According to DFT-r2SCAN, CdHgSe2 in P-4m2 has a lowest optical phonon at the zone centre (negative if imaginary) of 23.87 cm⁻¹.